First-principles data

Compound	Symmetry	Method	Remark	B/G	Longitudinal acoustic velocity [km/s]	Sound velocity v$_{T}$ (shear mode) [km/s]	Debye velocity [km/s]	Debye temperature θ$_{D}$ [K]	Glass limit of κ$_{lat}$ [W m-1 K-1]
V$_{3}$NiIr$_{2}$	Cmmm	r²SCAN	metallic, and in good metals electrons carry most of the heat	2.20	5.67	3.02	3.37	426	1.2
Sc$_{2}$CO	R-3m	r²SCAN	-	1.36	9.16	5.59	6.17	803	2.2